Computed values

crystal; symmetry; theory; mean Se-site bond distance (CN = 3) [angstrom]
CuAlMo2Se8; P2; r²SCAN; 2.526
VMo2WSe8; #6; r2SCAN+D3(BJ); 2.542
WMoSe4; Pm; PBE+D3(BJ); 2.566
ordered W0.25Mo0.75Se2; #6; PBE+D3(BJ); 2.560